Crystal & Space group & Case & Functional & Remark & Smallest-magnitude ¹¹B A-tensor principal component [MHz] & Intermediate-magnitude principal value of the ¹¹B hyperfine tensor [MHz] & Boron-11 HFC principal value (largest in magnitude) [MHz] & Core-polarization correction to the ¹¹B Fermi-contact hyperfine coupling [MHz] \\
\hline
hexagonal BN & - & ($\mathrm{N_{B}}$–$\mathrm{Mg_{B}}$) defect complex, at the measured lattice, charge 0, spin 1/2, about C1 symmetry, nucleus: B with 3 N at 1.43 to 1.47 Å, 2.45 Å from the atom with the most spin & HSE06 & in a test radical the isotropic part was over 25% off the all-electron value & -1.60 & -3.74 & -3.97 & 0.05 \\
tetragonal HfSiO$_4$ & I4$_1$/amd, tetragonal & ($\mathrm{B_{Si}}$–$\mathrm{B_{Si}}$) defect complex, charge -1, spin 1/2, about C1 symmetry, nucleus: B with 4 O at 1.44 to 1.63 Å, part of the defect, 1.63 Å from the atom with the most spin & HSE06 & this charge is never the stable one; in a test radical the isotropic part was over 25% off the all-electron value & -7.42 & -15.5 & -16.3 & 1.55 \\